{"compound": "CsRb5Au2Br4", "space_group": "C2/m", "method": "GW (G0W0 from HSE06)", "theoretical band-gap energy [eV]": 5.59}